First-principles data

With r²SCAN+rVV10, we obtain for ordered Cs₀.₅Na₀.₅Se in P6₃/mmc a formation enthalpy of -1.03 eV per atom.
Calculations on W17GaP2 in P4/mmm with r2SCAN meta-GGA yield a formation enthalpy of 0.01 eV per atom.
With r2SCAN meta-GGA, we obtain for In₂(CN₂)₃ in P3̄1m a formation enthalpy of 0.06 eV per atom.
Calculations on CuInSe2 in Pmc21 with r²SCAN+rVV10 yield a formation enthalpy of -0.53 eV per atom. As measured, CuInSe2 (I-42d) has a formation enthalpy of -200 kJ/mol, or -0.52 eV/atom.
Calculations on Ba₃SnO₅ in P4/mmm with BEEF-vdW yield a formation enthalpy of -2.45 eV per atom.
Calculations on V₄S₇ in C2/m with r²SCAN+rVV10 yield a formation enthalpy of -1.11 eV per atom.
Calculations on KW₁₉N₃₀ in P6̄ with r2SCAN meta-GGA yield a formation enthalpy of -0.49 eV per atom.
Calculations on SrLaAlO4 in Cmcm with r2SCAN meta-GGA yield a formation enthalpy of -3.44 eV per atom.